Compound & Symmetry & Case & Functional & Remark & Result \\
\hline
corundum-type Ta$_{2}$Mg$_{4}$O$_{9}$ & - & biaxially strained by +2% in the (11$\bar{2}$0) plane & HSEsol & - & calculated bandgap energy 5.84 eV \\
Ti$_{5}$Zr$_{2}$C$_{3}$N$_{4}$ & #160 & - & PET-OMat-S (machine-learned potential) & - & elastic modulus C$_{44}$ 165.4 GPa; VRH Poisson's ratio 0.240; longitudinal wave velocity of the polycrystalline aggregate 8.940 km/s; v$_{t}$ (polycrystal) 5.228 km/s; θ$_{D}$^el 784.5 K \\
TiZrHf$_{2}$Si$_{4}$ & #6 & -1.5% strain applied along the [100] axis & r2SCAN & - & near-Fermi-level density of states (DOS, window half-width ≈ 0.2 eV) 0.232 states/eV per atom; total energy per atom referenced to zero strain 3.419 meV/atom; uniaxial stress (+ tensile, − compressive) -4.407 GPa \\
AlCuZr$_{4}$ & #123 & - & PET-OMat-S (machine-learned potential) & - & arithmetic mean of the Voigt and Reuss shear moduli 36.35 GPa; VRH Young's modulus 96.76 GPa; elastic modulus C$_{11}$ 133.1 GPa; elastic modulus C$_{12}$ 58.60 GPa; elastic modulus C$_{13}$ 89.61 GPa; elastic modulus C$_{33}$ 122.8 GPa \\
C$_{6}$H$_{8}$Cl$_{2}$N$_{2}$Pd & #13 & biaxially strained by +2% in the (010) plane & BEEF-vdW & - & effective mass of electrons 1.82 m_0 \\
Sc$_{5}$AsTe$_{4}$ & #71 & - & PBEsol & - & near-Fermi-level density of states (DOS, window half-width ≈ 0.2 eV) 0.680 states/eV per atom; arithmetic mean of the Voigt and Reuss shear moduli 33.58 GPa; VRH Young's modulus 87.38 GPa; VRH Poisson's ratio 0.301; longitudinal wave velocity of the polycrystalline aggregate 4.541 km/s; v$_{t}$ (polycrystal) 2.423 km/s \\
Mg2Cd5Te7 & R3m & - & WC & doubtful: it includes the strain energy of another functional's geometry & enthalpy of formation -0.47 eV/atom \\
TiHfSr$_{2}$O$_{6}$ & #123 & - & r²SCAN+D3(BJ)-ATM & - & volume 12.9 Å3/atom \\
C$_{11}$H$_{13}$ClN$_{2}$O & #2 & +1.5% strain applied along the [100] axis & r²SCAN+D3(BJ) & doubtful & hole conductivity effective mass (directional harmonic mean) 5.329 m_0 \\
Mn$_{4}$WCr$_{3}$Mo$_{4}$Si$_{4}$ & #215 & - & AM05 & - & near-Fermi-level density of states (DOS, window half-width ≈ 0.4 eV) 0.938 states/eV per atom \\
CS$_{2}$ (carbon disulphide) & #64 & biaxially strained by -1.6% in the (001) plane & CAM-B3LYP & - & calculated bandgap energy 7.09 eV \\
C$_{26}$H$_{8}$Br$_{2}$F$_{14}$N$_{2}$O$_{4}$ & #2 & - & rVV10 & doubtful & hole conductivity effective mass (directional harmonic mean) 4.205 m_0 \\
AlCa$_{2}$Ba & #63 & in the unit cell of BaCa$_{2}$Sn & MACE-MPA-0 (machine-learned potential) & doubtful: it relaxed to a cell whose proportions differ from the given one's by over 8% & bulk elastic modulus 16 GPa \\
MnLiNaS$_{2}$ & #8 & - & PBEsol & - & arithmetic mean of the Voigt and Reuss shear moduli 22.93 GPa; VRH Young's modulus 57.85 GPa; highest spin magnetic moment among all atomic sites 3.929 μ_B; VRH Poisson's ratio 0.261; longitudinal wave velocity of the polycrystalline aggregate 5.093 km/s; v$_{t}$ (polycrystal) 2.895 km/s \\
Mg2SnO4 & Cmc21 & - & revTPSS & - & effective mass of electrons 0.29 m_0 \\
LuSF & #166 & under +1.12% shear between [0001] and [11$\bar{2}$0] & PBEsol & - & lowest zone-center optical phonon frequency (negative if imaginary) 43.92 cm-1; mean clamped-ion dielectric constant 5.200; static refractive index n(0) averaged over directions 2.280 \\
HfZr4Se5Te5 & P3m1 & +3% uniaxial strain along [1-100], other dimensions held & HSE06 & - & calculated bandgap energy 0.00 eV \\
FeCo3Ni3 & P63/m & -1.2% biaxial strain in the (0001) plane & PBEsol & - & unit-cell edge length a 6.435 Å; cell parameter along the c axis 4.013 Å; mass density 9.434 g cm⁻³; average nearest-neighbor distance 2.412 Å; shortest Co nearest-neighbour distance 2.396 Å; maximum first-shell Co–neighbour separation r$_{max}$ 2.456 Å \\
VPbO2 & R-3m & - & PBEsol & - & mass density 8.473 g cm⁻³; average nearest-neighbor distance 2.139 Å; unit-cell edge length a 3.086 Å; cell parameter along the c axis 20.68 Å; mean distance d$_{avg}$ of the 2 nearest atoms from the Pb site 2.490 Å \\
pseudowollastonite-type strontium metasilicate & - & -1.2% strain applied along the [010] axis & B3PW91 & - & calculated bandgap energy 6.78 eV \\
Al$_{5}$PtNiCo$_{2}$Ru & #38 & - & r2SCAN & - & near-Fermi-level density of states (DOS, window half-width ≈ 0.2 eV) 0.420 states/eV per atom \\
AlNi$_{5}$Nb$_{2}$ & #47 & - & PBEsol & - & enthalpy of formation -0.18 eV/atom \\
LaZrPd6 & P4/mmm & +0.75% uniaxial strain along [100] & r2SCAN & - & cell parameter along the c axis 8.207 Å; mass density 10.42 g cm⁻³; average nearest-neighbor distance 2.828 Å; shortest Zr nearest-neighbour distance 2.800 Å; maximum first-shell Zr–neighbour separation r$_{max}$ 2.905 Å; mean transverse normal strain -0.236 % \\
Pd$_{5}$Mn$_{4}$ & #139 & - & r2SCAN & not the ground state & total magnetic moment per atom 2.04 μB per atom \\